Computed values

O2 dissociation (O2* → 2 O*) on Ru(10-15) with 5.9 preadsorbed C2H5 per nm², A = 1.35 nm² by harmonic transition-state theory on r2SCAN+rVV10//rev-vdW-DF2 (remark: the same calculation in rev-vdW-DF2 missed its lab check on clean surfaces' barriers; the layer rearranges into a lower form than its reference; the layer has a lower arrangement that the search missed; the layer rearranges into a higher form than its reference, and a lower one may exist; the search may have missed a lower arrangement of the layer) -> log10 of the backward rate constant in s⁻¹ (300 °C, per site at unit coverages) -19.4
reaction MoO2I2* + Si* → MoO2I* + SiI* on the Mo(110) surface by harmonic transition-state theory on rev-vdW-DF2 (remark: this method missed its lab check on barriers; a bond is so stretched that an adsorbate may be little more than its pieces) -> log10 of the backward rate constant in s⁻¹ (300 °C, per site at unit coverages) 8.3
elementary step Mo(NH3)(PF3)* → Mo(PF3)* + NH3* on the Mo/N termination of β-Mo2N(001) by harmonic transition-state theory on r2SCAN+rVV10//rev-vdW-DF2 (remark: the same calculation in rev-vdW-DF2 missed its lab check on barriers; the program warned about an electronic state) -> log10 of the backward rate constant in s⁻¹ (300 °C, per site at unit coverages) 9.3
bond scission of adsorbed SiBrCH3 that gives CH3* and SiBr* on Si-terminated C54-type TiSi2(111) by harmonic transition-state theory on rev-vdW-DF2 (remark: this method missed its lab check on barriers; a lower minimum than the products' lies just after the saddle) -> log10 of the backward rate constant in s⁻¹ (300 °C, per site at unit coverages) 4.8
the reaction SiCl2I2* → SiClI2* + Cl* on Si-terminated tetragonal MoSi2(112) by harmonic transition-state theory on RPBE//rev-vdW-DF2 (remark: the path may rise further; the barrier may be far too high, as the path may not begin at the reactant's lowest pose; only an estimate, as no saddle converged) -> log10 of the backward rate constant in s⁻¹ (300 °C, per site at unit coverages) 0.9, log10 of the reaction probability per collision from the gas (300 °C) -8.1
reaction Co(CH3C(CH2)CH3)(tmeda)Cl* → Co(tmeda)Cl* + CH3C(CH2)CH3* on Al/Co-terminated CoAl(110), tmeda: tetramethylethylenediamine by harmonic transition-state theory on optB88-vdW//rev-vdW-DF2 (remark: the same calculation in rev-vdW-DF2 missed its lab check on barriers; the barrier may be far too high, as the path may not begin at the reactant's lowest pose; no saddle, as the path falls straight to the products; further bonds break past the saddle) -> log10 of the backward rate constant in s⁻¹ (300 °C, per site at unit coverages) 0.7
reaction Al(hfac)(CH3)2* → Al(CH3)2* + hfac* on Al-terminated θ-CuAl2(001), hfac: hexafluoroacetylacetonate by harmonic transition-state theory on rev-vdW-DF2 (remark: this method missed its lab check on barriers; the surface itself rearranges) -> log10 of the backward rate constant in s⁻¹ (300 °C, per site at unit coverages) 9.0